DFT results

Crystal & Space group & Method & Remark & Result \\
\hline
ZnTe (zinc telluride) & P6422 & HSE06 with spin–orbit coupling & - & intrinsic a-axis thermopower at 900 K -517 μV K⁻¹; undoped thermopower at 900 K with ∇T along c -56 μV K⁻¹ \\
ordered Sr0.5Ca0.5SnTe2 & P2/m & r2SCAN with spin–orbit coupling & - & undoped Seebeck coefficient along the best-conducting direction at 600 K -151 μV K⁻¹; undoped Seebeck coefficient along the best-conducting direction at 900 K -116 μV K⁻¹; thermoelectric power of the undoped crystal along its second-best conducting axis at 600 K -140 μV K⁻¹; thermoelectric power of the undoped crystal along its second-best conducting axis at 900 K -103 μV K⁻¹; thermopower S at 600 K (undoped, direction of third-highest electrical conductivity) 666 μV K⁻¹; thermopower S at 900 K (undoped, direction of third-highest electrical conductivity) 339 μV K⁻¹ \\
intermetallic SrCu4Sn2 & I4/mcm & r2SCAN with spin–orbit coupling & The undoped crystal's own electrons and holes change the coefficient by 10 μV/K or more up to 10²¹ per cm³ at 300 K, up to 10²¹ at 600 K and up to 10²¹ at 900 K, and the second set's often at heavier doping and lower temperature too. Those values, of which some even have their sign reversed, hang on the overlap, and on giving electrons and holes the same relaxation time. r2SCAN can close a real gap & intrinsic a-axis thermopower at room temperature -2 μV K⁻¹; intrinsic a-axis thermopower at 600 K -4 μV K⁻¹; intrinsic a-axis thermopower at 900 K -8 μV K⁻¹; undoped thermopower at room temperature with ∇T along c -1 μV K⁻¹; undoped thermopower at 600 K with ∇T along c 1 μV K⁻¹; undoped thermopower at 900 K with ∇T along c 3 μV K⁻¹ \\
LiP & P21/c & r2SCAN with spin–orbit coupling & The undoped crystal's own electrons and holes change the coefficient by 10 μV/K or more up to 10¹⁸ per cm³ at 900 K, and the second set's often at heavier doping and lower temperature too. Those values hang on the gap, and on giving electrons and holes the same relaxation time. r2SCAN usually makes a gap too narrow. HSE06 gives these bands a gap of 1.49 eV & undoped Seebeck coefficient along the best-conducting direction at 600 K -86 μV K⁻¹; undoped Seebeck coefficient along the best-conducting direction at 900 K -66 μV K⁻¹; thermoelectric power of the undoped crystal along its second-best conducting axis at 600 K 453 μV K⁻¹; thermoelectric power of the undoped crystal along its second-best conducting axis at 900 K 477 μV K⁻¹; thermopower S at 600 K (undoped, direction of third-highest electrical conductivity) -488 μV K⁻¹; thermopower S at 900 K (undoped, direction of third-highest electrical conductivity) -414 μV K⁻¹ \\
AgAlGeSe4 & I-4 & r2SCAN with spin–orbit coupling & - & intrinsic a-axis thermopower at 900 K -458 μV K⁻¹; undoped thermopower at 900 K with ∇T along c -701 μV K⁻¹ \\
Ag2BInS4 & I-4 & r2SCAN with spin–orbit coupling & - & intrinsic a-axis thermopower at 900 K -478 μV K⁻¹; undoped thermopower at 900 K with ∇T along c -745 μV K⁻¹ \\
ordered MgGeAs1.5P0.5 & C2 & r2SCAN with spin–orbit coupling & - & undoped Seebeck coefficient along the best-conducting direction at 900 K -24 μV K⁻¹; thermoelectric power of the undoped crystal along its second-best conducting axis at 900 K -226 μV K⁻¹; thermopower S at 900 K (undoped, direction of third-highest electrical conductivity) -251 μV K⁻¹ \\
rubidium tin oxide Rb2Sn2O3 & R-3m & r2SCAN with spin–orbit coupling & - & intrinsic S at 600 K 283 μV K⁻¹; intrinsic S at 900 K 163 μV K⁻¹ \\